Calculated properties

N2H4 adsorbed on dehydrated a-SiO2 with strained, exposed Si sites and a free OH density of 1.4 nm⁻² (coverage 0.69 per nm², intact) was studied in RPBE-D3//r²SCAN+rVV10 (remark: the same calculation in r2SCAN+rVV10 missed its lab check; one small patch, and a learned potential made the glass; the surface is metastable, as it has a lower form), where its electronic adsorption energy ΔE_ads, exothermic negative equals -1.61 eV.